Simulation summary

Formula & Space group & Method & Remark & Calculated band gap on the k-point mesh, which may exceed the true gap (0 if below 0.1 eV) [eV] \\
\hline
Tc$_2$FeAs & I-4 & PBE & - & 0.00 \\
CuFeC & Fdd2 & PBE & - & 0.00 \\
La3Fe2NiZn & Amm2 & PBE & - & 0.00 \\
RbCu$_2$FeO$_3$ & Pnma & r2SCAN & - & 0.00 \\
SmCr$_2$Mn$_5$C$_2$ & Cmmm & PBE & 4f levels left out & 0.00 \\
LuCoAl & Amm2 & PBE & - & 0.00 \\
Ba$_5$Co$_{17}$Si$_8$ & Amm2 & PBE & - & 0.00 \\
Cs$_2$CuCr$_3$F$_{12}$ & R-3m & r2SCAN & - & 0.00 \\
LiV4Cr3O12 & P1 & r2SCAN & - & 0.00 \\
Rb2Li3CoO4 & Ibam & PBE+U & - & 1.53 \\
Li$_2$MnGaO$_4$ & C2 & PBE+U & - & 1.66 \\
SmNi2B2 & C2/c & PBE & 4f levels left out & 0.00 \\
LaNi$_9$Si$_4$ & I4/mcm & PBE & - & 0.00 \\
Na$_2$CoInF$_7$ & Ima2 & PBE+U & - & 2.46 \\
Ca$_3$BiCoO$_6$ & R-3c & r2SCAN & - & 1.65 \\
LuCr4Si8 & I4/mmm & PBE & - & 0.00 \\